Computed values

PBEsol on rescaled r²SCAN geometries run on zirconium disilicide (No. 63), H trapped at a vacancy of Zr, 1 Si and 1 Zr around the hydrogen atom (remark: not checked against measurements) finished: Eb of interstitial H to the vacancy (no ZPE, Eb > 0 for attraction) = 0.43 eV
r²SCAN+rVV10 run on slab of Si(111) whose top-layer atoms are each capped with one H, etch step (*Si)3Si• + CF4(g) → (*Si)3SiF + CF3(g) (the dangling bond taking F from CF4), in-plane cell area of 1.15 nm² finished: Si-F distance at the transition state (a bond that the reaction forms) = 2.04 Å, scissile F–C bond length in the transition structure = 1.70 angstrom, transition-state imaginary frequency ν‡ (lower limit) = 680 cm^-1
transition-state theory on optB88-vdW//r²SCAN+rVV10 run on clean tungsten (110) surface, reaction C2H5S* → C2H4 + SH* at a full inhibitor layer of diethyl sulfide (bound by Et2S → C2H5S* + C2H5*; 2.7 per nm²), supercell area of 1.48 nm² (remark: r2SCAN+rVV10 missed its lab check on layers' densities and losses; a higher saddle may lie on the way; the loss may only thin the layer; with estimated vibrations) finished: log10 of the net rate per site in s⁻¹ at 150 °C, ignoring competing reactions = -2.8, log10 of the net rate per site in s⁻¹ at 250 °C, ignoring competing reactions = 0.4, log10 of the net rate per site in s⁻¹ at 350 °C, ignoring competing reactions = 2.5, log10 of the net rate per site in s⁻¹ at 450 °C, ignoring competing reactions = 4.0
rev-vdW-DF2 on r²SCAN+rVV10 geometries run on one Bi atom on free-standing monolayer 1H-MoSe2 with two neighbouring empty Se columns (remark: not checked against measurements; leaving the opening costs more) finished: cross-layer diffusion barrier starting at the landing site = 2.04 eV
HSE06 on r²SCAN geometries run on ZnTe (F-43m), intrinsic stacking fault on (111) finished: fault energy per unit area = 17.9 mJ/m²
RPBE//rev-vdW-DF2 run on the reaction Ti(N(CH3)2)2(NH2)* → Ti(N(CH3)2)(NH2)* + N(CH3)2* on N/Ti-terminated TiN(100) (remark: this method puts whole depositions too far uphill) finished: reaction energy with each species adsorbed separately = 0.58 eV
r²SCAN+rVV10 run on GaMe3 adsorbed on α-cristobalite SiO2(101) with 2.4 OSiMe3 and 2.4 OH per nm², molecular adsorbate, areal density 0.61 nm⁻² (remark: distant slab atoms move, so it may depend on the cell's size; one of several forms of this termination) finished: deformation energy of the surface = 0.33 eV, E_def(adsorbate) = 0.12 eV, interaction energy of adsorbate and substrate frozen in their adsorbed geometries = -1.13 eV, nonlocal correlation contribution to the adsorption energy (dispersion) = -0.55 eV
RPBE//rev-vdW-DF2 run on SiH4* + F* → SiH3* + HF* on Si-terminated NbSi2(10-12) (remark: not checked against measurements) finished: reaction energy with each species adsorbed separately = 0.71 eV
r²SCAN-D4//ωB97X-D3(BJ) run on gas-phase dissociative ionization e⁻ + AlH2(vinyl) → AlH2 + C2H3⁺ + 2 e⁻ (remark: not checked against measurements) finished: thermodynamic threshold (T = 0 K) = 12.34 eV
optB88-vdW//rev-vdW-DF2 run on CH3I adspecies on the Al termination of Al3Ta(110) (remark: the same calculation in rev-vdW-DF2 missed its lab check on binding energies) finished: ΔG of adsorption at 200 °C and a pressure of 10 Pa, harmonic adsorbate model = 0.59 eV, ΔG of adsorption at 300 °C and a pressure of 10 Pa, harmonic adsorbate model = 0.80 eV, ΔG of adsorption at 400 °C and a pressure of 10 Pa, harmonic adsorbate model = 1.01 eV
HSE06 on r²SCAN geometries run on a-In–Ga–Zn–O with cation ratio In:Ga:Zn = 1:4:1, In atom (bonded to 6 O at 2.06 to 2.62 Å), quenched structure 2, no defects (remark: such values missed their lab check, which had only other elements; a learned potential made the glass) finished: C_Q (e²qQ/h) of ¹¹⁵In = -156 MHz
DFT (r2SCAN) run on MoSi2 (I4/mmm), Ni migration by the vacancy mechanism, on Mo's site, paired with a vacancy of Mo, rich limits set by the pure elements or spontaneous vacancies, ignoring other compounds (remark: this method missed its lab check; may not be converged with the cell's size; an upper bound; diffusion in real samples may be far faster) finished: activation energy of diffusion with equilibrium vacancies, Mo-rich = 9.91 eV, activation energy of diffusion with equilibrium vacancies, Si-rich = 8.50 eV
r²SCAN+rVV10 run on β-ZrF4 (100) surface, reaction Zr* + 4 F* + 2 PMe3(g) → Zr vacancy + ZrF4(PMe3)2(g) at a top Zr atom (originally bonded to 6 F), cell area 1.54 nm² (remark: not checked against measurements) finished: overall reaction energy, normalized per atom removed = 1.79 eV
rev-vdW-DF2 run on Pd single atom + V_S(top) + V_S(bottom), same column, in free-standing 1H-NbS2 monolayer, adatom at its binding site finished: QTAIM charge of Pd = -0.59 e, Hirshfeld spin moment of Pd = 0.00 μ_B, total magnetic moment = 0 μ_B, closest Pd–Nb distance = 2.56 angstrom
r²SCAN-D4//ωB97X-D3(BJ) run on gas-phase dissociative ionization e⁻ + nBu → nPr⁺ (rearranged) + CH2 + 2 e⁻, parent molecule: butyl radical (remark: not checked against measurements) finished: thermodynamic threshold (T = 0 K) = 11.19 eV
DFT (r2SCAN) run on a-InGaZnO4 model prepared by cooling at 3 K/ps, O atom (neighbours Ga at 1.87 Å (which has 4 O), In at 2.13 Å (5 O), Zn at 2.15 Å (5 O), In at 2.55 Å (6 O); 3.91 Å from the defect) at interstitial H (charge -1; as H on metal; nearest metals Zn at 1.6 Å, Zn at 1.8 Å, Ga at 3.0 Å, Zn at 3.4 Å and Zn at 3.4 Å) (remark: not checked against measurements; a learned potential made the glass; usually not the lowest form at this charge; includes a lasting rearrangement of the glass; without the cell's charged background, about 0.2 eV higher per unit of positive charge; with the core hole its sign may differ) finished: initial-state O 1s core-level binding energy shift relative to the O average in the defect-free film = 0.05 eV, initial-state O 1s core-level shift (CLS) from the same atom's binding energy in the pristine structure = -0.34 eV
DFT (PBEsol) run on Al substituting for Si at the coincidence interface of Si-terminated CoSi2(111) with Ti(0001), one solute atom per 0.86 nm², matched at 7:12 surface cells, rotated by 10.9°, Ti strained by -2.2% and -2.2% (remark: not checked against measurements; an idealized interface, with no sites tried inside the Ti; the partner has distorted; the interface was relaxed in a higher electronic state) finished: solute binding energy at the most stable site relative to a substitutional site in bulk CoSi2, negative if bound = -0.32 eV
binary-encounter-Bethe (BEB) theory on Hartree-Fock orbitals with an ωB97M-V threshold run on gaseous HfCp(OH)3, name: (cyclopentadienyl)trihydroxohafnium (remark: not checked against measurements; Hartree-Fock's electronic state may differ from DFT's) finished: peak electron-impact TICS = 19.4 Å², incident electron energy at maximum ionization cross section = 82 eV
r²SCAN on HSE06 geometries run on beta-trisilicon tetranitride, H–B complex (H_i–B_Si), charge -1, spin 1/2, about C1 symmetry, nucleus: N with 3 Si at 1.73 to 1.76 Å, 2.46 Å from the atom with the most spin (remark: this charge is never the stable one; in a test radical the isotropic part was over 25% off the all-electron value) finished: isotropic hyperfine parameter A_iso of ¹⁴N = 5.82 MHz, dipolar hyperfine coupling T of ¹⁴N (A∥ = A_iso + 2T) = 2.75 MHz
CCSD(T)//PBE0-D3(BJ) run on the gas-phase reaction Sn(OH)4 → Sn(OH)3 + OH (remark: not checked against measurements) finished: BDE_298 = 377.7 kJ mol⁻¹
HSE06 on r²SCAN geometries run on a-In–Ga–Zn–O with cation ratio In:Ga:Zn = 2:1:1, O atom (bonded to 2 In and 1 Ga; 2.04 Å from the defect) at interstitial H (charge -1; as a hydroxyl; nearest metals Ga at 2.4 Å, In at 2.5 Å, In at 2.6 Å, Zn at 2.7 Å and In at 3.0 Å) (remark: such values missed their lab check; a learned potential made the glass; it may ionize in a larger cell; metals trap two of the electrons, and in HSE06 such forms are almost never as stable as charge +1) finished: ¹⁷O C_Q = 5.16 MHz
r²SCAN on r²SCAN+rVV10 geometries run on adsorbate-free Cu(111), N atom (bonded to N and C, and to Cu of the surface) of intact adsorbed benzotriazole, θ = 1.14 nm⁻² finished: ground-state Bader charge of N = -0.67 e, net Bader charge of the core-ionized nitrogen atom, core-hole charge included = -0.85 e, increase in the adsorbate's Bader electron population with the core hole (an overestimate of the charge transfer) = 0.98
ωB97M-V//ωB97X-D3(BJ) run on gas-phase dissociation Pt(MeCp)Me2⁺ → Pt(MeCp)Me + CH3⁺ (remark: not checked against measurements; a ground state's spin is unsure) finished: fragmentation energy at 0 K = 5.59 eV
r²SCAN+rVV10 run on clean Si(001)-2x1 with its in-plane lattice constant changed by −1.5%, neutral In atom on Si's site, surface supercell of 2.29 nm² (remark: this method missed its lab check; may include the trapping of the dopant's carrier) finished: segregation energy from layer 9 to the surface layer, negative if favorable = -1.53 eV, ΔE(9→2), negative when favorable = -0.97 eV, segregation energy to the 3rd atomic layer from the 9th, between the dimer rows (negative = energetically favored) = -0.54 eV, E(layer 3, under a dimer row) − E(layer 9) = -1 eV, E_seg(9→4), inter-row site, negative = favourable = -0.37 eV, ΔE(9→6), negative when favorable = -0.08 eV